Formula  Symmetry  System  Method  Remark  Result
HfZrO4 (HZO)  Pc, no. 7  La-Sc pair (La(Hf)–Sc(Hf)), long-range-ordered alloy  HSE06  the host may rearrange around La_Hf–Sc_Hf(+2); shallow levels aren't counted  most positive stable net charge 2 e
cubic Y2O3  Ia-3  Hf on Y's site next to a vacancy of O  HSE06  shallow levels aren't counted  most positive stable net charge 3 e; minimum stable defect charge q -2 e